Q: What does r²SCAN give for a (3 3 1)-oriented surface of ordered In0.25Al0.75P (P-43m, no. 215) (remark: may be polar)?
A: The surface energy is 1.16 J/m2.

Task: estimate the r²SCAN result for a (1 3 1)-oriented surface of CuSiON (Cmce, no. 64).
Answer: surface energy 1.54 J/m2

Task: estimate the r²SCAN+rVV10 result for a (10-17)-oriented surface of ilmenite TiCdO3.
Answer: surface energy 1.11 J/m2

Task: estimate the r²SCAN result for the (010) surface of ScInN2 (Pmc21).
Answer: surface energy 1.44 J/m2

Task: estimate the r²SCAN result for a (3 3 1)-oriented surface of fluorite CeO2.
Answer: surface energy 1.09 J/m2
Experimentally, CeO2 (Fm-3m) has a mean surface energy of 1.16 J/m² (surface enthalpy, anhydrous surface, averaged over facets, calorimetry on nanoparticles).

Task: estimate the r²SCAN result for a (1 0 0)-oriented surface of o-MnTbO3.
Answer: surface energy 1.17 J/m2

Q: What does r²SCAN give for a (1 1 1)-oriented surface of TaTi2Ge2 (P4/mbm, no. 127)?
A: The surface energy is 2.07 J/m2.

Q: What does r²SCAN give for a (1 1 -1)-oriented surface of monoclinic AgO?
A: The surface energy is 0.87 J/m2.

Task: estimate the r²SCAN+rVV10 result for a (1 1 2)-oriented surface of Bi2O2Te (I4/mmm, no. 139).
Answer: surface energy 0.60 J/m2

Task: estimate the r²SCAN+rVV10 result for a (2 1 1)-oriented surface of CdAs2 (I4122, no. 98).
Answer: surface energy 0.66 J/m2

Q: What does r²SCAN give for the (11-2) surface of Bi5Rh2O12 (C2/m) (remark: perhaps lowered by a distortion)?
A: The surface energy is 0.48 J/m2.

Task: estimate the r²SCAN+rVV10 result for the (01-12) surface of TbAg3Te3 (R-3).
Answer: surface energy 0.49 J/m2

Q: What does r²SCAN give for a (2 1 0)-oriented surface of beta-NaFeO2-type ZnGeN2 (remark: may be polar)?
A: The surface energy is 1.97 J/m2.

Task: estimate the r²SCAN result for the (311) surface of Ga4AsP3 (P-43m).
Answer: surface energy 1.07 J/m2

Task: estimate the r²SCAN result for a (1 0 5)-oriented surface of Ru2LuSi2 (I4/mmm, no. 139).
Answer: surface energy 1.86 J/m2

Task: estimate the r²SCAN result for a (1 1 2)-oriented surface of SnPb3 (P-4m2, no. 115).
Answer: surface energy 0.27 J/m2

Task: estimate the r²SCAN result for a (1 0 0)-oriented surface of Pd5Se4 (I4/m, no. 87).
Answer: surface energy 0.44 J/m2

Q: What does r²SCAN give for the (10-1) surface of WGeAs (C2/m)?
A: The surface energy is 1.40 J/m2.

Task: estimate the r²SCAN result for the (13-1) surface of Sc6Te2S (P21/c).
Answer: surface energy 0.99 J/m2

Q: What does r²SCAN give for a (0 1 0)-oriented surface of Zn5MnZr6 (Immm, no. 71) (no spin)?
A: The surface energy is 2.06 J/m2.

Q: What does r²SCAN give for a (1 0 0)-oriented surface of MoOF3 (Cmcm, no. 63)?
A: The surface energy is 0.09 J/m2.

Task: estimate the r²SCAN result for the (0001) surface of Hf5Sn3B (P63/mcm).
Answer: surface energy 1.77 J/m2

Task: estimate the r²SCAN result for a (11-20)-oriented surface of Mg2CaF6 (P-31m, no. 162).
Answer: surface energy 0.81 J/m2

Q: What does r²SCAN+rVV10 give for the (001) surface of SrIn2O4 (Pnma)?
A: The surface energy is 1.42 J/m2.